formula	symmetry	case	theory	result
SnSi5C2	Pmm2	-	vdW-DF-cx	calculated band gap 0.00 eV
Fe9CoPt2	C2/m	-	PBEsol	magnetic moment 2.22 μB/atom
Pt2Pd3Si4	P3m1	-	HISS	volume 15.7 Å³/atom
Cd2Al3GaTe8	C2	-	PBEsol	electron effective mass 0.39 m_e
Ti2MnAu9	P4/mmm	-	optB86b-vdW	magnetic moment 0.63 μB/atom
Ag5PO4F2	Amm2	[100] axis strained uniaxially by -1.5%	r²SCAN	energy relative to the unstrained cell 0.766 meV/atom; uniaxial stress, positive in tension -1.168 GPa
YFeC2	Amm2	-	SevenNet-0 (machine-learned potential)	formation energy -0.35 eV/atom
Cu4ZnHgSn2Se4Te4	Amm2	-	PET-OMat-S (machine-learned potential)	volume 27.4 Å³/atom
TiPd7	P-6m2	-	PBEsol+DMFT	largest lasting moment of a d shell in the paramagnet 0.085 μB; largest instantaneous moment of a d shell 1.574 μB; mass enhancement of the quasiparticles 1.111
Hf2SnS4Se2	P3m1	-0.75% isotropic strain within the (0001) plane	r²SCANh	onset of strong absorption (10 per μm) 2.619 eV; reflectance at 589 nm 27.54 %; refractive index at 589 nm 3.209; extinction coefficient at 589 nm 0.009; refractive index at 193 nm 2.589; extinction coefficient at 193 nm 1.722
KRuO3	P21/c	-	r²SCAN	volume 19.2 Å³/atom
scheelite-type yttrium orthovanadate	-	-4.5% [001] uniaxial strain, lateral dimensions fixed	PBEsol	energy relative to the unstrained cell 18.60 meV/atom; uniaxial stress, positive in tension -11.62 GPa